Computed values

F-covered monoclinic ZrO2(-111), 18.0 F atoms/nm², reaction ZrH3* + F* + H2(g) → ZrH4* + HF(g) at a top Zr atom (originally bonded to 6 F; already out on the surface, 6.4 Å from its lattice site), for a reconstructed variant of the surface, lateral cell area 1.33 nm² by rev-vdW-DF2//r2SCAN+rVV10 (remark: not checked against measurements; includes a rearrangement of the surface; the surface has many rebuilt forms, and lower ones may exist; the surface is metastable, as it has a lower form) → ligand-uptake reaction energy 2.09 eV
(110)-oriented α-PdCl2, reaction Pd* + Cl* + H(Me2amd)(g) → Pd(Me2amd)* + HCl(g) (Me2amd = N,N'-dimethylacetamidinate) at a top Pd atom (originally bonded to 4 Cl), surface unit cell of 1.55 nm² by HSE06-D3(BJ)//r2SCAN+rVV10 (remark: not checked against measurements) → ligand-uptake reaction energy 0.47 eV
LaF3(0001), reaction La(tfac)2* + F* + Htfac(g) → La(tfac)3* + HF(g) (tfac = trifluoroacetylacetonate) at a top La atom (originally bonded to 9 F), surface unit cell of 1.33 nm² by ωB97M-V//r2SCAN+rVV10 (remark: not checked against measurements; a state may be metastable) → ligand-uptake reaction energy 0.27 eV
amorphous SiO2 presenting 1.4 free OH per nm², reaction Si(hfac)* + Hhfac(g) → Si(hfac)2* + H* (on O) at a top Si atom (originally bonded to 4 O), surface unit cell of 1.45 nm² by r2SCAN+rVV10 (remark: not checked against measurements; a state may be metastable; another Si also takes a fifth neighbour, which the equation doesn't show; crowded by its periodic images; one patch of a glass that a learned potential made; the site is in a strained three-membered ring; the surface is metastable, as it has a lower form) → ligand-uptake reaction energy -1.09 eV
adsorbate-free rutile-type SnO2(110), reaction Sn* + Hdmae(g) → Sn(dmae)* + H* (on O) (dmae = 2-dimethylaminoethoxide) at a top Sn atom (originally bonded to 5 O), surface unit cell of 1.29 nm² by ωB97M-V//r2SCAN+rVV10 (remark: not checked against measurements; a state may be metastable; sensitive to the slab's thickness) → ligand-uptake reaction energy -3.55 eV
CdF2(111), reaction CdI* + F* + SiI4(g) → CdI2* + SiFI3(g) at a top Cd atom (originally bonded to 7 F), surface unit cell of 1.50 nm² by rev-vdW-DF2//r2SCAN+rVV10 (remark: not checked against measurements; a state may be metastable) → ligand-uptake reaction energy -1.53 eV
ScF3 (100) facet at its site of sixfold coordination, reaction ScBr* + F* + HBr(g) → ScBr2* + HF(g) at a top Sc atom (originally bonded to 6 F), surface unit cell of 1.62 nm² by r2SCAN+rVV10 (remark: not checked against measurements) → ligand-uptake reaction energy -0.02 eV
CoF2(110), reaction CoCl* + F* + SiCl4(g) → CoCl2* + SiFCl3(g) at a top Co atom (originally bonded to 5 F), surface unit cell of 1.25 nm² by RPBE//r2SCAN+rVV10 (remark: not checked against measurements; a structure isn't fully relaxed; its electronic state is in doubt) → ligand-uptake reaction energy -0.49 eV